Crystal	Space group	Theory	Result
intermetallic ScZrFe10	#47	r2SCAN with spin–orbit coupling	orbital moments (spins along c, Zr) -0.020 μB; orbital moments (spins along b, Zr) -0.020 μB
intermetallic Ni3Pt	#65	r2SCAN with spin–orbit coupling	orbital moments (spins along a, Pt) 0.099 μB
Nb2CoZn3	P63/mmc	r2SCAN with spin–orbit coupling	orbital moments (spins along c, Nb) 0.007 μB
intermetallic La2MnRu2	#71	r2SCAN with spin–orbit coupling	orbital moments (spins along [0.28 0 1], La) -0.008 μB; orbital moments (spins along [0.28 0 1], Mn) 0.029 μB; orbital moments (spins along [1 0 −0.06], La) -0.009 μB; orbital moments (spins along [1 0 −0.06], Mn) -0.001 μB
rubidium copper iron selenide Rb2CuFeSe4	#70	r2SCAN with spin–orbit coupling	orbital moments (spins along a, Se) 0.020 μB; orbital moments (spins along b, Fe) 0.070 μB; orbital moments (spins along b, Se) 0.013 μB
strontium zinc rhodium oxide Sr2ZnRhO6	#148	r2SCAN with spin–orbit coupling	orbital moments (spins along [0.84 −0.47 1], Rh) 0.011 μB; orbital moments (spins along [0.84 −0.47 1], O) 0.006 μB; orbital moments (spins along [1 −0.74 −0.30], Rh) 0.012 μB; orbital moments (spins along [1 −0.74 −0.30], O) 0.006 μB
magnesium cadmium manganese telluride MgCdMnTe3	#156	r2SCAN with spin–orbit coupling	orbital moments (spins along [0.50 1 −0.56], Mn) 0.025 μB; orbital moments (spins along a, Mn) 0.025 μB
tantalum manganese germanide TaMnGe	#62	r2SCAN with spin–orbit coupling	orbital moments (spins along c, Ta) -0.027 μB; orbital moments (spins along c, Mn) 0.064 μB; orbital moments (spins along c, Ge) -0.001 μB; orbital moments (spins along b, Ta) -0.035 μB; orbital moments (spins along b, Mn) 0.076 μB; orbital moments (spins along b, Ge) -0.002 μB
intermetallic ZrFePt2	#123	r2SCAN with spin–orbit coupling	orbital moments (spins along c, Zr) -0.009 μB; orbital moments (spins along c, Fe) 0.065 μB; orbital moments (spins along c, Pt) 0.018 μB; orbital moments (spins along a, Zr) -0.017 μB; orbital moments (spins along a, Fe) 0.053 μB
yttrium manganese carbide YMn2C2	#70	r2SCAN with spin–orbit coupling	orbital moments (spins along b, Mn) 0.004 μB; orbital moments (spins along c, Mn) 0.006 μB
hafnium vanadium fluoride HfVF6	#12	r2SCAN with spin–orbit coupling	orbital moments (spins along [1 0.10 0.93], V) -0.033 μB; orbital moments (spins along [0.07 −0.75 1], V) -0.033 μB
FeSr2O3Cl	#129	r2SCAN with spin–orbit coupling	orbital moments (spins along c, Fe) 0.017 μB; orbital moments (spins along [110], Fe) 0.018 μB
BaFeAgP	P4/nmm	r2SCAN with spin–orbit coupling	orbital moments (spins along [1 −1 0], Fe) 0.064 μB; orbital moments (spins along [110], Fe) 0.062 μB
V3CrMn2	P4/mmm	r2SCAN with spin–orbit coupling	orbital moments (spins along c, Cr) -0.005 μB; orbital moments (spins along c, Mn) 0.011 μB; orbital moments (spins along a, Cr) -0.006 μB; orbital moments (spins along a, Mn) 0.011 μB
intermetallic HfMn6Co6	#71	r2SCAN with spin–orbit coupling	orbital moments (spins along b, Hf) -0.058 μB; orbital moments (spins along c, Hf) -0.068 μB
intermetallic Fe2Co	#2	r2SCAN with spin–orbit coupling	orbital moments (spins along [1 −0.40 0.27], Co) 0.074 μB; orbital moments (spins along [−0.14 1 0.63], Co) 0.075 μB